crystal	space group	method	average Bader charge of In [e]	average Bader charge of S [e]
In2S3	Cc, No. 9	r²SCAN+rVV10	1.31	-0.88